{"formula": "InGaZnO4 (amorphous, low density, 5.24 g/cm³)", "case": "O atom (bonded to 3 In; to 3 In and 1 Zn without the defect; 3.31 Å from the defect) at an O vacancy holding one H (charge +1; as H on metal; the missing O was bonded to 2 Ga and 1 Zn; nearest metals Ga at 1.8 Å, Ga at 2.1 Å, Zn at 2.7 Å, In at 3.6 Å and In at 3.9 Å)", "xc": "r2SCAN", "remark": "such values missed their lab check; a learned potential made the glass", "quadrupole coupling C_Q of ¹⁷O [MHz]": 4.95, "field-gradient asymmetry η": 0.62}